[PW6B95-D3(BJ)//ωB97X-D3(BJ)] pre-reaction complex of the gas-phase ligand exchange MoH3Cl + AlH3 → MoH4 + AlH2Cl, triplet state (remark: not checked against measurements): enthalpy at 298 K relative to the separated reactants = -169.4 kJ/mol
[HSE] beta-Si3N4, technetium on the silicon site, charge +1, spin 1, about Cs symmetry, nucleus: N with 2 Si at 1.76 Å and 1 Tc at 1.92 Å, 1.92 Å from the atom with the most spin: principal ¹⁴N hyperfine value (smallest in size) = -3.15 MHz, principal ¹⁴N hyperfine value (middle in size) = 4.59 MHz, principal ¹⁴N hyperfine value (largest in size) = -4.89 MHz, core-polarization part of the isotropic ¹⁴N hyperfine coupling = -3.17 MHz
[HSE] an Al vacancy near the interface of Al2O3 on Al0.25Ga0.75N(0001), 4.1 Å into the Al0.25Ga0.75N from interface 2, the N face, (000-1), of Al0.25Ga0.75N against Al2O3, at a site bonded to 4 N (remark: one site in one model; this method missed its lab check): transition level above valence band of amorphous Al2O3 (-1/-2) = 3.03 eV, transition level below conduction band of amorphous Al2O3 (-1/-2) = 2.40 eV, transition level above valence band of Al0.25Ga0.75N (-2/-3) = 2.41 eV, transition level below conduction band of Al0.25Ga0.75N (-2/-3) = 1.30 eV, transition level above valence band of amorphous Al2O3 (-2/-3) = 3.46 eV, transition level below conduction band of amorphous Al2O3 (-2/-3) = 1.98 eV
[r2SCAN+rVV10] Si4O5N2 (amorphous), reaction Si-N + HCl → Si-Cl + H-N of one molecule with one Si-N bond, one representative 1.71 Å bond, attacked Si coordinated by 1 O and 3 N, leaving N by 3 Si at 113° and 119° to that bond (remark: a learned potential made the glass; the attacked bond doesn't fully break): computed gap of the cell at Γ (in the product) = 4.01 eV